Within r²SCAN+rVV10, one Ne atom in a-Al$_3$O$_3$N (at one cell's bottleneck, in a ring of 5 Al, 1 N and 4 O atoms, centred 1.8 Å from the nearest atom of the undisturbed glass, closest contact Ne to O 2.22 Å, at the transition state) (remark: a learned potential made the glass; bonds of the glass change) is found to have a net Bader charge of the neon atom of -0.08 e, a displacement of the most displaced atom of the amorphous host of 1.56 Å, a glass strain energy of 0.98 eV and a residual E$_{strain}$ (gas removed) of 0.59 eV.